PdMn (P4/mmm, no. 123), nonmagnetic calculation | r2SCAN meta-GGA | formation energy: 0.6 eV atom⁻¹